Simulation summary

Formula & System & Method & Remark & Relative enthalpy ΔH vs. the P213 polymorph [meV atom⁻¹] \\
\hline
B2 RuSi & P = 4.5 GPa & PBEsol & doubtful: it includes the strain energy of another functional's geometry & -38.43 \\